First-principles data

crystal, space group, case, theory, remark, result
tetragonal YScN2, I4_1/amd, -, r2SCAN-L, -, hole mass (harmonic mean over directions) 0.390 m_e
orthorhombic Ta4Cr3, Cmmm, -, r²SCAN, -, lattice constant a 4.867 Å; lattice constant b 8.427 Å; lattice constant c 5.236 Å
triclinic InAlGaAs2Sb, P1, -, r²SCAN, -, formation energy -0.39 eV per atom
LaBi2O4I, P4/mmm, "neutral I-on-Bi antisite, 32-atom cell", r²SCAN, -, mean outward shift of the defect site's first shell of neighbours 0.069 Å; largest shift of a host atom 0.092 Å
Ca2Ir5B4, Fmmm, "Ni substituting for Ir (site 3 of 3), 1 in 15", r²SCAN, -, density of states within about 0.4 eV of the Fermi level 0.263 states/eV per atom
tetragonal ordered Zr0.625Ti0.375N, P4/mmm, -, AM05, -, density of states within about 0.4 eV of the Fermi level 0.384 states/eV per atom
monoclinic ordered Zn0.5Hg0.5In4Sb4Se, Cm, -, PET-OMat-S+D3(BJ) (machine-learned potential), -, volume 33.4 Å³ per atom
monoclinic Hf6N5(110) surface, C2/m, 4.6 Å thick film, HSE06, doubtful: it includes the strain energy of another functional's geometry, surface energy 2.30 J/m²
Bi5SbSe2Te7, Cm, "sheet, 2 layers", rVV10, -, cleavage energy 0.42 J/m²
rhombohedral Sc4RhPd2Ga(10-10) surface, R-3m, 4.0 Å thick film, HSE06, -, density of states within about 0.2 eV of the Fermi level 0.488 states/eV per atom
monoclinic LaZnHfAs3, P2_1/m, "neutral arsenic vacancy (V_{As}) (next to 2 Hf, 3 La and 1 Zn), 24-atom host supercell", HSE06, -, density of states within about 0.4 eV of the Fermi level 0.131 states/eV per atom
tetragonal LaIrPdGa2, P4/nmm, -, r2SCAN+SOC, -, density of states within about 0.2 eV of the Fermi level 0.748 states/eV per atom